When a Mn adatom on Au(111) is calculated with r²SCAN+rVV10 (remark: this method missed its lab check on metal adatoms), the adsorption energy from the free atom (negative if bound) is -2.815 eV.

When Fe/TiN(111) (single adatom, 1 ML NH adsorbed at next-layer N sites) is calculated with r²SCAN+rVV10 (remark: this method missed its lab check on metal adatoms; an idealized termination), the adsorption energy from the free atom (negative if bound) is -2.871 eV.

When a F adatom on Ru(10-10) is calculated with DFT (PBEsol) (remark: not checked against measurements), the adsorption energy from the free atom (negative if bound) is -4.696 eV.

When one Ta adatom on the Cu(111) surface biaxially compressed by 1.5% is calculated with RPBE (remark: the same calculation in r2SCAN+rVV10 missed its lab check on metal adatoms), the adsorption energy from the free atom (negative if bound) is -3.276 eV.

When a single Na adatom on Si(100)-(2×1), with one OH and one H on each dimer, and every OH on the same side of the row is calculated with HSE06+D3(BJ)//r²SCAN+rVV10 (remark: the same calculation in r2SCAN+rVV10 missed its lab check on metal adatoms; may depend on the cell and k-mesh), the adsorption energy from the free atom (negative if bound) is -1.855 eV.

When a Cl adatom on Al(100) is calculated with DFT (PBEsol) (remark: not checked against measurements), the adsorption energy from the free atom (negative if bound) is -3.679 eV.

When a single Na adatom on 1L-WS2 is calculated with r²SCAN+rVV10 (remark: this method missed its lab check on metal adatoms), the adsorption energy from the free atom (negative if bound) is -0.937 eV.

When a Cl adatom on Ni(100) is calculated with r²SCAN+rVV10 (remark: not checked against measurements), the adsorption energy from the free atom (negative if bound) is -4.265 eV.

When Zn/GaAs(110) (single adatom, bare surface) is calculated with HSE06+D3(BJ)//r²SCAN+rVV10 (remark: the same calculation in r2SCAN+rVV10 missed its lab check on metal adatoms), the adsorption energy from the free atom (negative if bound) is -0.983 eV.

We ran DFT (PBEsol) on a lone Co adatom on the Sb-alloyed Mo(110) surface, with Sb in 25% of top-layer sites (remark: the same calculation in r2SCAN+rVV10 missed its lab check on metal adatoms; the adatom is metastable, as it's lower once it enters or rearranges the surface; functionals disagree on its spin; the added element's arrangement is assumed) and found that its adsorption energy from the free atom (negative if bound) is -4.492 eV.

When C/1T-PtSe2 monolayer (single adatom) is calculated with HSE06+D3(BJ)//r²SCAN+rVV10 (remark: not checked against measurements; the adatom is metastable, as it's lower once it enters or rearranges the surface), the adsorption energy from the free atom (negative if bound) is -3.269 eV.

We ran DFT (PBEsol) on a single Ni adatom on Ir(111) under 3% of biaxial compression (remark: the same calculation in r2SCAN+rVV10 missed its lab check on metal adatoms) and found that its adsorption energy from the free atom (negative if bound) is -4.542 eV.

When Re/1T-SnS2 monolayer (single adatom) is calculated with rev-vdW-DF2 (remark: the same calculation in r2SCAN+rVV10 missed its lab check on metal adatoms; the adatom is metastable, as it's lower once it enters or rearranges the surface), the adsorption energy from the free atom (negative if bound) is -5.613 eV.

We ran r²SCAN+rVV10 on a Cl adatom on Pt(100) (remark: not checked against measurements) and found that its adsorption energy from the free atom (negative if bound) is -3.478 eV.